Computed values

Q: What does PBE give for BaSrZrTiO6 (space group F-43m) (remark: doubtful: it includes the strain energy of another functional's geometry)?
A: The mixing enthalpy with respect to Fm-3m Ba2ZrTiO6 and Fm-3m Sr2ZrTiO6 is 3.820 meV atom⁻¹.